Calculations on a (110) slab of Nb4Ta3 (space group #139) (slab thickness = 7.0 Å) with HSE yield an average DOS within approximately ±0.2 eV of the Fermi level of 0.875 states/eV per atom.
Calculations on a film, in (100) orientation, of NiAgO2 (thickness: approx. 10 Å, indexing: ordered cell) with DFT-LDA yield an average DOS within approximately ±0.2 eV of the Fermi level of 0.543 states/eV per atom, a near-E_F spin polarization of 5.33 % and a max. atomic spin moment m_s of 0.552 Bohr magnetons.
Calculations on a (001) slab of Ni5Co4 (space group #139) (slab thickness = 3.5 Å) with HISS (remark: doubtful: the run may have ended in a false, metastable or unconverged electronic or spin state) yield an average DOS within approximately ±0.2 eV of the Fermi level of 0.217 states/eV per atom, a near-E_F spin polarization of 42.89 % and a max. atomic spin moment m_s of 2.342 Bohr magnetons.
Calculations on a (11-20) slab of HfTiCrN3 (space group #156) (slab thickness = 7.7 Å) with r²SCAN (remark: not the ground state) yield an average DOS within approximately ±0.2 eV of the Fermi level of 0.287 states/eV per atom, a near-E_F spin polarization of -13.23 % and a max. atomic spin moment m_s of 3.176 Bohr magnetons.
With r²SCAN, we obtain for a (10-10) slab of PdNbSi (space group #189) (slab thickness = 9.2 Å) an average DOS within approximately ±0.2 eV of the Fermi level of 0.559 states/eV per atom.
Calculations on a film, in (10-11) orientation, of Mo2O3 (around 10 angstroms thick, outermost oxygen swapped out for sulfur) with HSE yield an average DOS within approximately ±0.2 eV of the Fermi level of 0.199 states/eV per atom.
Calculations on Sn2IrRhBa (space group #129) with r2SCAN+SOC yield an average DOS within approximately ±0.2 eV of the Fermi level of 0.670 states/eV per atom.
With HISS, we obtain for the (110) surface of Sc4ZrZn (space group P4/mmm) (9.1 Å film) an average DOS within approximately ±0.2 eV of the Fermi level of 0.774 states/eV per atom.
With DFT-LDA, we obtain for a (11-20) slab of Bi2AsSe (space group #166) (slab thickness = 10.2 Å) an average DOS within approximately ±0.2 eV of the Fermi level of 0.219 states/eV per atom.
Calculations on a (110) slab of AgPd2Sb (space group #225) (slab thickness = 6.8 Å) with AM05 (remark: doubtful) yield an average DOS within approximately ±0.2 eV of the Fermi level of 0.491 states/eV per atom.
With r²SCAN, we obtain for PtVHf2 (space group #123) an average DOS within approximately ±0.2 eV of the Fermi level of 1.009 states/eV per atom and an avg. Fermi velocity v_F of 3.686 10⁵ m/s.
With GGA-PBEsol, we obtain for NbHf2CN2 (space group #107) an average DOS within approximately ±0.2 eV of the Fermi level of 0.291 states/eV per atom.
With HSE, we obtain for a (110) slab of Cu2Au (space group #139) (slab thickness = 10.8 Å) an average DOS within approximately ±0.2 eV of the Fermi level of 0.243 states/eV per atom.
Calculations on the (0001) surface of PtCu3 (space group P63/mmc) (8.4 Å film) with r2SCAN+SOC yield an average DOS within approximately ±0.2 eV of the Fermi level of 0.390 states/eV per atom.
Calculations on a (010) slab of Sn2Au3Mg8 (space group #65) (slab thickness = 13.7 Å) with r²SCAN yield an average DOS within approximately ±0.2 eV of the Fermi level of 0.476 states/eV per atom.
With MVS, we obtain for the (110) surface of YbPb (space group P4/mmm) (10.0 Å film) (remark: doubtful) an average DOS within approximately ±0.2 eV of the Fermi level of 0.507 states/eV per atom.
Calculations on a (110) slab of Zn2TiMg (space group #225) (slab thickness = 11.1 Å) with mBEEF yield an average DOS within approximately ±0.2 eV of the Fermi level of 0.638 states/eV per atom.
Calculations on a (101) film of Ta4FeRh (about 8 Å thick, with Co for the outermost Fe) with DFT-LDA yield an average DOS within approximately ±0.2 eV of the Fermi level of 1.141 states/eV per atom.
With HSE, we obtain for a (001) slab of MnP-type RhSb (slab thickness = 9.5 Å) an average DOS within approximately ±0.2 eV of the Fermi level of 0.289 states/eV per atom.
Calculations on a (110) slab of PdRh2Ru (space group #123) (slab thickness = 3.8 Å) with HSE yield an average DOS within approximately ±0.2 eV of the Fermi level of 1.097 states/eV per atom.
With r²SCAN, we obtain for a film, in (001) orientation, of Ni2PtCo2 (thickness ≈ 8 Å, indexed as {110} in the underlying tetragonal cell) an average DOS within approximately ±0.2 eV of the Fermi level of 0.930 states/eV per atom, a near-E_F spin polarization of -69.57 % and a max. atomic spin moment m_s of 2.135 Bohr magnetons.
Calculations on AlCuPt (space group #216) with vdW-DF-cx yield an average DOS within approximately ±0.2 eV of the Fermi level of 0.355 states/eV per atom and an avg. Fermi velocity v_F of 8.677 10⁵ m/s.
Calculations on a (010) slab of Ni6Pt5Mn (space group #65) (slab thickness = 5.6 Å) with r²SCAN yield an average DOS within approximately ±0.2 eV of the Fermi level of 0.961 states/eV per atom, a near-E_F spin polarization of -66.55 % and a max. atomic spin moment m_s of 3.936 Bohr magnetons.
With HSE, we obtain for GaMg4Ba5 (space group #123) (remark: doubtful) an average DOS within approximately ±0.2 eV of the Fermi level of 0.655 states/eV per atom.
Calculations on LaYAgCu (space group P4mm) with r²SCAN yield an average DOS within approximately ±0.2 eV of the Fermi level of 0.784 states/eV per atom.
With GGA-PBEsol, we obtain for a (100) slab of IrTa4 (space group #87) (slab thickness = 3.6 Å) (remark: doubtful) an average DOS within approximately ±0.2 eV of the Fermi level of 0.938 states/eV per atom.
With GGA-PBEsol, we obtain for the (11-20) surface of Ti2GaN (space group R3m) (5.9 Å film) an average DOS within approximately ±0.2 eV of the Fermi level of 0.714 states/eV per atom.
With r²SCAN, we obtain for a (010) slab of Sn3AuSb (space group #14) (slab thickness = 6.7 Å) an average DOS within approximately ±0.2 eV of the Fermi level of 0.329 states/eV per atom.
With r2SCAN+SOC, we obtain for the (110) surface of TiPt2Zn2 (space group C2/m) (9.8 Å film) an average DOS within approximately ±0.2 eV of the Fermi level of 0.625 states/eV per atom.
With DFT-LDA, we obtain for a (100) slab of Mo3Nb2Ti (space group #35) (slab thickness = 9.5 Å) an average DOS within approximately ±0.2 eV of the Fermi level of 1.097 states/eV per atom.
Calculations on AlAg4Sc5 (space group #123) with HSE12 yield an average DOS within approximately ±0.2 eV of the Fermi level of 0.490 states/eV per atom.
With r²SCAN, we obtain for a (11-20) slab of GaCuU (space group #194) (slab thickness = 4.6 Å) an average DOS within approximately ±0.2 eV of the Fermi level of 0.968 states/eV per atom, a near-E_F spin polarization of 47.84 % and a max. atomic spin moment m_s of 2.547 Bohr magnetons.